Simulation summary

Calculations on the reaction NiCp(NO)* → Ni(cyclo[CCHCHCHCH])(NO)* + H* on Al/Ni-terminated NiAl(110) precovered with 12.8 Al per nm² (surface cell area 0.94 nm²) with optB88-vdW//rev-vdW-DF2 (remark: the same calculation in rev-vdW-DF2 missed its lab check on clean surfaces' barriers; the surface itself rearranges; the barrier may be too low, as DFT didn't follow the whole path; it binds differently on the clean surface) yield a transition-state destabilization relative to the clean surface, both energies referenced to the gas (positive = less stable) of -1.27 eV.
With r²SCAN, we obtain for cleavage fracture on a (100) plane decorated with Se_Cu substitutional defects in Cu (Fm-3m) (Se at the cleaved surface after relaxation, Se areal density 3.92 nm⁻², i.e. 1 per 4 in-plane primitive cells, uncharged cell, interlayer spacing 1.79 Å at the cut) a Bader charge on Se of -0.56 e, a shortest Se-Cu interatomic distance of 2.573 Å and a Se height above the topmost host atom of 0.51 Å.
Calculations on polar o-ZrO2 co-doped with cation-site Y (3.12%) and anion-site Cl (1.56%) (zero stress, single Zr31YO63Cl SQS, homogeneous polarization switching via the tetragonal phase) with r²SCAN+rVV10 yield an average volume per cation in the transition-state structure of 34.49 Å^3 and a theoretical VBM–CBM gap (at the transition state) of 4.5 eV.
With LDA on r²SCAN+rVV10 geometries, we obtain for a freestanding ZrO2 membrane with (010) faces and 2 cation layers, derived from the polar oIII polymorph (Pca2_1) (polar axis along c, 2 O per surface replaced by 2 F each, per 27 Å² cell) (remark: not checked against measurements; it may have no barrier to the lower form; only metastable) an E_surf (mean of both faces, relative to the crystal and free HF and H2O at 0 K) of -1.0 J m-2 and a formation energy relative to bulk monoclinic P21/c and gas-phase HF and H2O at 0 K of -776.0 meV per cation.
Calculations on an ordered monolayer of the amine C12H27N (R-NH2 → RNH2*, R = dodecyl) on clean ZrN(100) surface (areal density 3.18 nm⁻², 1-molecule supercell) with rev-vdW-DF2 (remark: this kind of calculation missed its lab check) yield a height of the monolayer's topmost atom above that of the uncoated surface, excluding hydrogen atoms of 10.5 Å.
With rev-vdW-DF2//r²SCAN+rVV10, we obtain for the reaction NH3 → NH2* + H* (dissociative adsorption) on unpassivated Co(0001) surface (0.84 nm² surface cell) (remark: r2SCAN+rVV10 missed its lab check on barriers) a barrier height referenced to the adsorbed state of 1.17 eV, a transition-state energy relative to the separated reactants of 0.28 eV and a reverse activation energy of 1.06 eV.
Calculations on a Zn atom (bonded to 4 O; 2.77 Å from the defect) at interstitial H (charge -1; as a hydroxyl; nearest metals Ga at 2.4 Å, Ga at 2.7 Å, Ga at 2.7 Å, In at 2.7 Å and In at 2.8 Å) in amorphous 1:3:2 indium-gallium-zinc oxide with LAK on r²SCAN geometries (remark: such values missed their lab check; a learned potential made the glass; metals trap two of the electrons, and in HSE06 such forms are almost never as stable as charge +1) yield a ⁶⁷Zn quadrupolar coupling constant C_Q of 17.2 MHz.
Calculations on an In atom (bonded to 3 C, and to O of the surface) of intact adsorbed InMe3 on hydroxyl-terminated MgO(111) with 13.1 bridging OH groups per square nanometer (adsorbate coverage of 1.09 per nm²) with HSE06 ΔSCF on r²SCAN+rVV10 geometries (remark: its lab check passed, but had no case like this; its calibration, in a metal, may not carry over) yield a binding energy Eb of the indium 3d5/2 level with respect to the vacuum level of the surface without adsorbates (calibrated to one measured line) of 447.23 eV.
With HSE06, we obtain for a vacancy–arsenic defect pair (Vac_Ga–As_Ga) in GaAs (q = -2, S = 1/2, approximate Cs symmetry) a sum of As atomic spin populations of 0.83 electrons and a sum of Ga atomic spin populations of 0.17 electrons.
Calculations on MgZnO2 in space group Pmc2₁ with 3.12% Mo substitution on the Mg sublattice, 6.6×10²⁰ cm⁻³ (ordered alloy, periodic array of neutral dopants, at the undoped r2SCAN lattice, site symmetry 1, no spin-orbit coupling) with r²SCAN (remark: not checked against measurements; another form is close in energy, and other methods may prefer it) yield a change in energy with doping of the lowest level split from the top of the valence band, for majority spin of -0.062 eV, a majority-spin spectral weight of the lowest VBM sublevel of 31 %, a doping-induced shift of the second-lowest level of the split valence band edge (majority spin) of 0.017 eV and a spectral weight of the 2nd-lowest sublevel of the split VB edge for majority spin of 57 %.
With B3LYP-D4/C-PCM, we obtain for the first transition state in the aqueous oxidation of the Si-Ge bond of SiH2(GeH3)-GeH3 (a cluster model of SiGe) by HO2⁻ (2 further explicit waters, etchant at 1 mol/L, multistep oxidation; at this point: Si-O forms) a distance between the central Si and the leaving Ge of 2.388 Å, an imaginary frequency (absolute value) of 90 cm⁻¹, a d(Si–O) of the forming bond of 2.330 Å and an attack angle relative to the bond to the leaving group of 82 degrees.
With r²SCAN ΔSCF, we obtain for an O atom (bonded to 3 Ti at 2.20 to 2.27 Å and 2 Zr at 2.30 to 2.37 Å; 3.0 Å from the defect's centre; 1.4 Å outside the electrode's outer plane that the polarization points away from) at N on O's site (1.3 Å outside the electrode's outer plane that the polarization points away from) in a stack of o-phase Hf0.5Zr0.5O2 MIM stack (TiN(111) electrodes, O excess of 5.6 atoms nm⁻²) (remark: atoms' shifts narrowly missed their lab check; one small model of the interface; the oxide has a head-to-head domain wall) a defect-induced shift in the O 1s binding energy of the same atom of -0.09 eV.
With r²SCAN+rVV10, we obtain for tetragonal (P4mm) BaTiO3(001) sandwiched between short-circuited Al(001) electrodes (16 cation planes thick, ending in TiO2 below and BaO above, fcc Al strained to fit the film, started as one domain, polarized away from the top interface, planes counted from the interface that the polarization points away from) (remark: not checked against measurements; an electrode reconstructed) a N(EF) in cation plane 13 of 0.010 per eV per cation, a N(EF) in cation plane 14 of 0.80 per eV per cation, a N(EF) in cation plane 15 of 0.015 per eV per cation and a N(EF) in cation plane 16 of 1.1 per eV per cation.
Calculations on the reaction HI* → H* + I* on Al/Cu-terminated θ-CuAl2(101) with harmonic transition-state theory on rev-vdW-DF2 (remark: this method missed its lab check on barriers; the saddle is mainly another motion than the bond's breaking) yield a base-10 logarithm of the forward reaction rate constant in s⁻¹ at 200 °C of 12.2, a base-10 logarithm of the forward reaction rate constant in s⁻¹ at 300 °C of 12.3, a base-10 logarithm of the forward reaction rate constant in s⁻¹ at 400 °C of 12.4, a log10 kb (s⁻¹ per site, unit coverages) at 300 °C of -1.3 and a log10 of the probability of reaction per surface impingement from the gas at 300 °C of -0.2.
Calculations on the reaction O-SiH2Cl* + H2O → O-SiH2(OH)* + HCl (co-reactant's ligand exchange; following O-H* + SiH2Cl2 → O-SiH2Cl* + HCl; the grafted Si is bonded to one O of the surface) on amorphous InGaZnO4 with 6.9 OH groups per square nanometer (1.16 nm² surface cell) with r²SCAN+rVV10 (remark: one patch of a glass that a learned potential made; other bonds change too) yield a change in zero-point energy from the separated reactants to the separated products of -0.04 eV.
Calculations on interstitial O2 in amorphous Ga-Zn-O (Ga:Zn = 2:1) (void-adjacent site whose q = 0 configuration is triplet O2 with neither O metal-bound) with HSE06 (relaxed in HSE06) (remark: a learned potential made the glass; not checked against measurements, and a related check on crystals missed; one site in one model) yield an E_CBM - E(0/2−) of 1.08 eV, an E_CBM - E(0/1−) of 0.90 eV and an E_CBM - E(1−/2−) of 1.26 eV.
With r²SCAN, we obtain for a Ga atom (bonded to 5 O; 3.84 Å from the defect) at interstitial H (charge -1; as H on metal; nearest metals In at 1.8 Å, Ga at 2.0 Å, Zn at 2.0 Å, Ga at 2.8 Å and Ga at 3.1 Å) in amorphous 3:2:1 indium-gallium-zinc oxide (remark: such values missed their lab check; a learned potential made the glass; usually not the lowest form at this charge) a ⁷¹Ga quadrupole coupling constant (C_Q) of 23.2 MHz and an asymmetry parameter of the nuclear quadrupole interaction of 0.70.
Calculations on an O atom (in C12H10Co2O6; bonded to C, and to 2 Mo of the surface) of reacted dicobalt hexacarbonyl tert-butylacetylene (rearranged) on p(2×1)-O/Mo(110) (0.5 ML, threefold hollow) (adsorbate coverage of 0.55 per nm²) with r²SCAN on r²SCAN+rVV10 geometries (remark: other products may be lower) yield a Bader effective charge of oxygen in the ground state of -1.22 e, a Q_Bader of O (final state, incl. core-hole charge) of -0.79 e and a Bader electrons gained by the adsorbate upon core-hole creation (overestimates the charge transfer) of 0.62.
Calculations on hydrogen interstitial defect in a-In-W-O, In/W = 14/1 (independent structural model 2 with 156 atoms) with HSE06 (relaxed in HSE06) + transition-state theory with r²SCAN prefactors (remark: a learned potential made the glass; the activation energy is too high, to judge by measurements on In-Ga-Zn oxides) yield an activation energy of the defect's diffusivity at charge +1, 100 to 400 °C of 0.97 eV and an Arrhenius pre-exponential of the diffusivity as log10(D0 in cm²/s), q = +1, T = 100–400 °C of -1.2.
Calculations on the aqueous cleavage of the Si-N bond of SiCl(OH)2-NHSiH3 (a cluster model of nitride with leftover Cl) by HF with HCl (3 additional explicit water molecules, 1 M preassociated etchant, associative pathway) with r²SCAN-D4/SMD//B3LYP-D4 (remark: this method missed its lab check; ωB97M-V's Si-N barriers are far below those from measured etch rates) yield a free energy of activation ΔG_act (25 °C, max. rise from reactants or any prior minimum) of 41.7 kJ/mol and a log10 of the Eyring rate constant per bond (s⁻¹) at 25 °C and 1 M preassociated etchant of 5.5.
Calculations on the reaction Ti(CH3CH(CH2)O)* → Ti* + CH3CH(CH2)O* on Si/Ti-terminated C54-TiSi2(131) (axes a < b < c) with harmonic transition-state theory on RPBE//rev-vdW-DF2 yield a base-10 logarithm of the forward reaction rate constant in s⁻¹ at 200 °C of 1.5, a base-10 logarithm of the forward reaction rate constant in s⁻¹ at 300 °C of 3.3, a base-10 logarithm of the forward reaction rate constant in s⁻¹ at 400 °C of 4.6 and a log10 kb (s⁻¹ per site, unit coverages) at 300 °C of 10.3.
With r²SCAN, we obtain for Ge on In's site next to N on O's site in bixbyite In2O3 (Ia-3) (in its lowest form at each charge) (remark: not checked against measurements) an Ω_rel at q = 0 of -8.7 Å^3, a (dE_f/dε_∥)_min over orientations, (001) biaxial strain, tension positive, q = 0 of 90 meV/%, a (dE_f/dε_∥)_max over orientations, (001) biaxial strain, tension positive, q = 0 of 96 meV/%, a minimum ∂E_form/∂ε over orientations, uniaxial tension along [110] with lateral relaxation, charge state 0 of 15 meV/% and a strain derivative of the defect formation energy for uniaxial stress along [110] (tensile strain positive), charge state 0, maximum over defect orientations of 46 meV/%.
With r²SCAN ΔSCF on r²SCAN+rVV10 geometries, we obtain for a surface N atom (bonded to 2 H and Si, and to Al of the adsorbate; donating 2 H bonds to N; 0.1 Å above the adsorbate-free surface's top heavy atom) beside intact adsorbed AlMe2Cl on (10-10) surface of β-Si3N4 with NH2 and NH coverages of 4.5 and 4.5 nm⁻² (adsorbate coverage of 0.76 per nm²) (remark: its lab check passed, but had no case like this) a binding energy Eb of the nitrogen 1s level with respect to the vacuum level of the surface without adsorbates (calibrated to one measured line) of 403.05 eV, an EB(N 1s) − EB(substrate N 1s) of 1.70 eV, an initial-state N 1s chemical shift referenced to the substrate signal of 1.05 eV and a final-state contribution to the N 1s core-level shift relative to the substrate peak of 0.65 eV.
Calculations on the band of the torsion of OH bonded to Si (mixed with the bend of MoH bonded to two N and O; the 2nd highest in wavenumber of 3 such; one mode per cell) at the reacting site after the step O-Mo(NMe2)3* → O-MoH(NMe2)2* + MeN=CH2 (earlier: Mo(NMe2)4 binds at O-H and loses NMe2 as HNMe2) on α-cristobalite SiO2(101) with 4.9 single silanols per nm² (1.6 nm² cell) with r²SCAN+rVV10 (remark: such values missed their lab check in r2SCAN+rVV10; the product may have lower forms) yield a harmonic vibrational wavenumber ν̃ of 550 cm⁻¹ and a harmonic vibrational frequency upon H-to-D isotopic substitution of 399 cm⁻¹.
Calculations on the etch step CH3F(g) → CH3 (on 1 As) + F (on 1 In) (CH3F breaking its C-F bond) on clean InAs(110) surface (1.57 nm² surface cell) with r²SCAN+rVV10 yield a μ⊥(TS) − μ⊥(initial surface) per cell, positive toward the vacuum of 0.00 e Å and a μ⊥(products adsorbed) − μ⊥(initial surface) per cell, positive toward the vacuum of -0.11 e Å.
Calculations on iron on the tantalum site in Ta2N (P-31m) with RPBE on r²SCAN geometries (remark: not checked against measurements) yield a solution energy of Fe relative to bulk Fe and bulk Ta of 1.85 eV.
Calculations on a tungsten–aluminum defect pair (W_Hf–Al_Hf) in ordered Hf0.5Zr0.5O2 (Pc) (ordered alloy, lowest-energy configuration for each charge state) with HSE06 (remark: not checked against measurements) yield a trace of the relaxation volume tensor for q = -1, EF at the VBM of -5.2 Å^3 and an Ω_rel for q = -1 with EF at the conduction-band minimum of -6.9 Å^3.
Calculations on the reaction NH2OH + Ge(OH)3(SiH3) → Ge(OH)3(ONH2) + SiH4 in aqueous solution (1 mol dm⁻³ in pure water, undissociated forms, no explicit solvent) with PBE0-D3(BJ)/SMD//B3LYP-D4 (remark: checked against only a few measurements) yield a change in Gibbs energy on reaction at 25 °C of -3.1 kJ/mol.
Calculations on a Ga atom (bonded to 4 O; 3.57 Å from the defect) at an O vacancy (charge +2; the missing O was bonded to 4 Zn; nearest metals Zn at 2.0 Å, Zn at 2.2 Å, Zn at 2.6 Å, Zn at 2.9 Å and Zn at 3.3 Å) in amorphous GaZnO_x (Ga/Zn = 1/5) with r²SCAN (remark: such values missed their lab check; a learned potential made the glass) yield a ⁷¹Ga quadrupole coupling constant (C_Q) of 15.1 MHz and an asymmetry parameter of the nuclear quadrupole interaction of 0.75.
Calculations on a surface O atom (bonded to H and 2 La, and to Hf of the adsorbate; 0.2 Å above the adsorbate-free surface's top heavy atom) beside the adsorbed product of the step O-Hf(NEtMe)3* + H2O → O-Hf(NEtMe)2(OH)* + HNEtMe (earlier: Hf(NEtMe)4 binds at O-H and loses NEtMe as HNEtMe) on hydroxyl-terminated hexagonal La2O3(0001) with a surface OH density of 10.0 nm⁻² (adsorbate coverage of 0.83 per nm²) with r²SCAN ΔSCF on r²SCAN+rVV10 geometries (remark: its lab check passed, but had no case like this; one of several forms of this termination; the surface is metastable, as it has a lower form; the product may have lower forms; a little less sure, as it converged slowly) yield a binding energy Eb of the oxygen 1s level with respect to the vacuum level of the surface without adsorbates (calibrated to one measured line) of 535.10 eV.
Calculations on a tellurium divacancy (Vac_Te–Vac_Te) in CdTe (lowest-energy configuration for each charge state) with r²SCAN (remark: the pair may not be bound; not checked against measurements) yield a trace of the relaxation volume tensor for q = +4, EF at the VBM of 85.3 Å^3, an Ω_rel for q = +4 with EF at the conduction-band minimum of 136.3 Å^3, a min. slope of formation energy vs. (001) biaxial tensile strain across orientational variants of the defect, q = +4, EF = VBM of -144 meV/%, a largest (most positive) strain derivative of the formation energy among defect orientations, (001) biaxial tension, charge state +4, Fermi level at the valence band maximum of -133 meV/%, a dE_f/dε for uniaxial stress ∥ [110] (ε > 0 in tension, q = +4, EF = E_VBM, min. over orientations) of -73 meV/% and a maximum strain derivative of the defect formation energy over orientations, uniaxial tension along [110], charge state +4, Fermi level at the VBM of -63 meV/%.
With ωB97X-D3(BJ), we obtain for the reactant complex of the gas-phase oxidative addition NbCp(CO)3 + SiH2Cl2 → Nb(SiH2Cl)CpCl(CO)3 (singlet state) an order of the additional carbon-hydrogen bond between the two reacting species from Mayer analysis of 0.13 and a sum of Hirshfeld charges on the atoms of the first reactant of 0.20 e.